SrRhF6 (strontium rhodium fluoride) (space group R-3), on the lattice of CaRhF6 by DFT-HSE06 (remark: doubtful: it relaxed to a cell whose proportions differ from the given one's by over 8%) -> magnetic moment per atom 0.12 μB per atom
LiC2N2Br (space group C2/m) by PET-MAD-S 1.6 (machine-learned potential) -> cell volume per atom 17.8 Å³/atom
Mg4Mn4SiGe3 (space group I4mm) by DFT-r2SCAN -> cell volume per atom 17.3 Å³/atom
TeOCl2 (space group Pca21) by r²SCAN+D3(BJ) (remark: doubtful: it relaxed to a cell whose proportions differ from the given one's by over 8%) -> cell volume per atom 22.5 Å³/atom
Hf-Cu-Pd-Al compound Hf2CuPdAl2 (space group C2/m) by HISS -> theoretical E_gap 0.00 eV
InGa2AlAs3P (space group Cm) by DFT-PBEsol -> theoretical E_gap 0.68 eV
ZrPt2SSe5 (space group P3m1), +1.5% uniaxial strain along [0001] by MS-B86bl -> DOS within ~0.2 eV of EF 0.104 states/eV per atom
RaCaSeTe (space group R3m) by DFT-r2SCAN -> mean high-frequency relative permittivity 5.323, n∞ (orientational average) 2.307, refractive index difference ne − no 0.027